Crystal; Symmetry; Method; Remark; Zone-center transverse-optic mode frequency ωTO [cm-1]
tetragonal tungsten(VI) oxytetrachloride; I4, No. 79; PBE+U; the highest polar mode's; 799